Computed values

We ran HSE06 hybrid DFT on a Pt substitutional on Mg in ordered Mg0.5Zn0.5O (space group Pmc21) (chemically ordered alloy) (remark: spin-orbit coupling matters here, and is left out; less sure for a partly filled d or f shell; a charge may not be stable; the host's gap may be too narrow) and found that its transition level above valence band (-1/-2) is 3.63 eV and its transition level below conduction band (-1/-2) is 0.23 eV.
When a C atom (in C6H18N3Sn; bonded to 3 H and N; one of 6 alike) of the adsorbed product of the step Ge-H* + Sn(NMe2)4 → Ge-Sn(NMe2)3* + HNMe2 on H-covered Ge(100)-p(2×1) with all dimers doubly occupied (one H per dimer Ge) (adsorbed at an areal density of 0.78/nm²) is calculated with r2SCAN+rVV10 (remark: the product may have lower forms), the shortest bond length C-H is 1.09 Å, the longest bond length C-H is 1.10 Å, the bond length C-N is 1.45 Å and the height above the adsorbate-free surface's top heavy atom is 3.9 Å.
We ran harmonic transition-state theory on r2SCAN+rVV10//rev-vdW-DF2 on the reaction MoO2(acac)2* → MoO2(acac)* + acac* on Mo(110) precovered with 14.3 Al per nm² (1.75 nm² cell, acac: acetylacetonate) (remark: the same calculation in rev-vdW-DF2 missed its lab check on clean surfaces' barriers; the barrier may be too high, as the path starts above the reactants' lowest state; a lower path, on which other bonds change too, may exist; only an estimate, as no saddle converged; may be too fast, as any rise to the separated fragments isn't counted; further bonds break past the saddle) and found that its log10 of the forward rate constant in s⁻¹ (200 °C) is -5.2, its log10 of the forward rate constant in s⁻¹ (300 °C) is -1.8, its log10 of the forward rate constant in s⁻¹ (400 °C) is 0.5 and its log10 of the reaction probability per collision from the gas (300 °C) is 0.0.
We ran r2SCAN meta-GGA on densified a-SiO2 with one extra In atom (q = +1, average of the lowest-energy sites of the cells) (remark: the glass is a bond-switching model) and found that its Bader charge of In is 0.92 e and its net spin moment is 0.0 μB.
We ran r2SCAN meta-GGA on an O atom (bonded to 2 In and 2 Zn; 2.68 Å from the defect) at an O vacancy holding two H (charge 0; as two H on metals; the missing O was bonded to 1 Ga and 3 Zn; nearest metals Zn at 1.9 Å, Zn at 2.0 Å, Zn at 2.5 Å, Ga at 3.2 Å and Zn at 3.3 Å) in amorphous In-Ga-Zn oxide (In:Ga:Zn = 2:1:3) (remark: such values missed their lab check; a learned potential made the glass) and found that its quadrupole coupling C_Q of ¹⁷O is 3.13 MHz and its field-gradient asymmetry η is 0.16.
When the reaction H2* → 2 H* on Al-terminated γ-TiAl(110) precovered with 4.4 N(CH3)2 per nm² (surface cell area 1.37 nm²) is calculated with optB88-vdW//rev-vdW-DF2 (remark: the same calculation in rev-vdW-DF2 missed its lab check on clean surfaces' barriers; the saddle is mainly another motion than the bond's breaking; it binds differently on the clean surface), the energy of the transition state less that on the clean surface, both relative to the gas is -0.36 eV.
When O on C's site next to Sc on Si's site in 4H-SiC (space group P63mc) (on the hexagonal site of C and the quasi-cubic site of Si, net spin 1 μB at charge 0 and 0 μB at charge -1) is calculated with HISS + one-dimensional multiphonon theory with HSE06 coupling (remark: such values missed their lab check badly, and real capture can be far faster), the direct multiphonon capture cross-section at 300 K (electron capture at charge 0) is 8.9e-15 cm².
When an ordered monolayer of the thiol C12H23F3S (R-SH → RS* + ½ H2, R = 12,12,12-trifluorododecyl) on bare RuAl(110) surface is calculated with optB88-vdW on rev-vdW-DF2 geometries (remark: this kind of calculation missed its lab check; r2SCAN+rVV10's magnetism here may be an artefact), the packing density with the lowest energy per molecule (out of 3.19 and 3.99) is 3.99 molecules/nm².
When the etch step CH2F2(g) → CH2F (on 1 O and 1 Ti) + F (on 1 Ti) (CH2F2 breaking its C-F bond) on bare tetragonal SrTiO3(001), TiO2-ended (1.21 nm² cell) is calculated with rev-vdW-DF2//r2SCAN+rVV10 (remark: not checked against measurements), the activation barrier (from the adsorbed state) is 1.19 eV, the transition-state energy (relative to the separated reactants) is 0.68 eV, the reverse barrier is 2.73 eV and the overall barrier (largest rise from any state to a later one) is 1.19 eV.
We ran DFT-LDA on rock-salt MgO with 1 Ge in place of Mg and 1 vacant Mg site in a 16 f.u. cell (lowest-energy arrangement found, stress-free, space group I4/mmm, pseudocubic axes with a ≤ b ≤ c, single domain at 0 K, clamped strain) (remark: the same calculation in r2SCAN+rVV10 missed its lab check; r2SCAN+rVV10 misses the rise in permittivity seen in real (Be,Mg)O films) and found that its mean static permittivity is 10.2, its static permittivity along a is 10.7, its static permittivity along b is 10.7 and its static permittivity along c is 9.12.
We ran RPBE//r2SCAN+rVV10 on the etch reaction HfF4(s) + 2 CH3CN(g) → HfF4(CH3CN)2(g) of bulk crystalline HfF4 (space group C2/c) (remark: only r2SCAN+rVV10 has a lab check's verdict) and found that its overall reaction energy per atom removed is -0.19 eV.
When the Si–Cu complex (Si_Zn–Cu_Zn) in wurtzite ZnO (charge +2, spin 1/2, about C1 symmetry, nucleus: O with 1 Cu at 1.89 Å and 3 Zn at 1.95 to 2.03 Å, 1.89 Å from the atom with the most spin) is calculated with r2SCAN on HSE06 geometries (remark: in a test radical the isotropic part was over 25% off the all-electron value), the isotropic ¹⁷O hyperfine coupling a is -18.4 MHz and the axial ¹⁷O hyperfine coupling b (A∥ = a + 2b) is -14.1 MHz.
When the reaction O-WF5* + iPrOH → O-WF4(OiPr)* + HF (co-reactant's ligand exchange; following O-H* + WF6 → O-WF5* + HF; the grafted W is bonded to one O of the surface) on (101) face of α-cristobalite (SiO2) bearing 4.9 single silanols (≡Si–OH) per square nanometre (1.63 nm² supercell) is calculated with rev-vdW-DF2//r2SCAN+rVV10 (remark: r2SCAN+rVV10 missed its lab check on barriers), the activation barrier (from the adsorbed state) is 0.99 eV, the transition-state energy (relative to the separated reactants) is 0.10 eV and the reverse barrier (from the adsorbed products) is 0.70 eV.
When a regular Si-Si bond near the interface of SiO2 on Si(001) (0.2 Å into the amorphous SiO2 from interface 2, at a site bonded to 1 O + 3 Si) is calculated with HSE06 hybrid DFT (remark: one site in one model), the shortest distance across the site, Si-Si (charge state 0) is 2.35 Å.
When a Ga atom (with a share of the trapped electrons; neighbours O at 1.93, 1.96, 1.98 and 1.98 Å; nearest metal Ga at 2.53 Å; 1.55 Å from the defect) at an O vacancy (charge 0; the missing O was bonded to 3 Ga; nearest metals Ga at 1.4 Å, Ga at 1.5 Å, Ga at 2.3 Å, Ga at 3.3 Å and Ga at 3.3 Å) in am-Ga2O3 is calculated with r2SCAN meta-GGA (remark: a learned potential made the glass), the gain of s electrons in the atom's sphere (relative to the same atom without the defect) is 0.06.
We ran r2SCAN meta-GGA on As-substituted SnO2 (P42/mnm, 2.08% of the Sn sublattice, dopant concentration 5.7×10²⁰ cm⁻³) (periodic dopants in charge state q = 0, undoped lattice parameters from r2SCAN, w/o SOC) (remark: the same calculation in HSE06 missed its lab check) and found that its calculated change in the band gap on doping (between the host-like band edges) is -0.178 eV.